Calculated properties

amorphous HfO2 with 6.7 OH per nm², then modified (OH replaced by Cl: 0.8 per nm²), recoil ejection of Cl from the surface, kick along the outward normal to the Cl atom, which has 1 Cl-Hf bond to the surface and is outermost, 1.19 nm² cell at 0 K, one trajectory after a recoil of 6.414 eV; r2SCAN molecular dynamics (remark: the fragment may still share charge with the slab where its flight was stopped; a learned potential made the glass); E_⊥(Cl) at t = 8.8 fs: 5.86 eV; E_⊥(Cl) at t = 17.8 fs: 5.00 eV; E_⊥(Cl) at t = 28.3 fs: 4.18 eV; E_⊥(Cl) at t = 38.8 fs: 3.57 eV; E_⊥(Cl) at t = 50.8 fs: 3.06 eV
initially clean W(110) surface with Cl at a coverage of 4.7 × 10¹⁴ cm⁻², recoil ejection of Cl from the surface, kick along the outward normal to the Cl atom, which has 3 Cl-W bonds to the surface and is outermost, 0.85 nm² cell at 0 K, one trajectory after a recoil of 4.457 eV; r2SCAN molecular dynamics; E_⊥(Cl) at t = 10.52 fs: 3.83 eV; E_⊥(Cl) at t = 23.13 fs: 2.79 eV; E_⊥(Cl) at t = 38.07 fs: 1.94 eV; E_⊥(Cl) at t = 52.86 fs: 1.40 eV; E_⊥(Cl) at t = 73.99 fs: 0.98 eV; E_⊥(Cl) at t = 98.76 fs: 0.75 eV
initially bare Ru(0001), then modified (added Cl: 11.9 per nm²), recoil ejection of Cl from the surface, kick along the outward normal to the Cl atom, which has 1 Cl-Ru bond to the surface and is outermost, 0.76 nm² cell at 0 K, one trajectory after a recoil of 2.976 eV; r2SCAN molecular dynamics; E_⊥(Cl) at t = 14.65 fs: 2.34 eV; E_⊥(Cl) at t = 28.03 fs: 1.73 eV; E_⊥(Cl) at t = 47.21 fs: 1.13 eV; E_⊥(Cl) at t = 71.15 fs: 0.73 eV; E_⊥(Cl) at t = 97.94 fs: 0.53 eV
H-passivated Si(111) (one H per top-layer Si) after substitution of Cl for H at 0.9 nm⁻², recoil ejection of Cl from the surface, kick along the outward normal to the Cl atom, which has 1 Cl-Si bond to the surface and is outermost, 1.15 nm² cell at 0 K, one trajectory after a recoil of 4.894 eV; r2SCAN molecular dynamics; E_⊥(Cl) at t = 10.29 fs: 3.95 eV; E_⊥(Cl) at t = 22.83 fs: 2.65 eV; E_⊥(Cl) at t = 38.23 fs: 1.63 eV; E_⊥(Cl) at t = 55.83 fs: 1.02 eV; E_⊥(Cl) at t = 80.03 fs: 0.73 eV
Si₀.₅Ge₀.₅(100)-(2×1):Cl surface with one Cl bonded to each dimer atom, recoil ejection of Cl from the surface, kick along the outward normal to the Cl atom, which has 1 Cl-Ge bond to the surface and is outermost, 1.22 nm² cell at 0 K, one trajectory after a recoil of 4.012 eV; r2SCAN molecular dynamics; E_⊥(Cl) at t = 13.2 fs: 3.00 eV; E_⊥(Cl) at t = 25.19 fs: 2.03 eV; E_⊥(Cl) at t = 43.29 fs: 1.14 eV; E_⊥(Cl) at t = 66.33 fs: 0.68 eV; E_⊥(Cl) at t = 94.15 fs: 0.45 eV